CuF6NaNi (P2_1)
functional: r2SCAN+U
atomic volume: 11.8 A^3/atom